First-principles data

[PET-MAD-S 1.6 (machine-learned potential)] Mg2Cd2Se3Te (P3m1): enthalpy of formation = -1.0 eV atom⁻¹
[LDA] Na2Ba6BiSbO12 (R-3): enthalpy of formation = -2.5 eV atom⁻¹
[revPBE] In2Al8P5As5 (Cm) (remark: doubtful: it includes the strain energy of another functional's geometry): enthalpy of formation = -0.5 eV atom⁻¹
[PBEsol] N3NbTi2 (I4/mmm, #139): enthalpy of formation = -1.7 eV atom⁻¹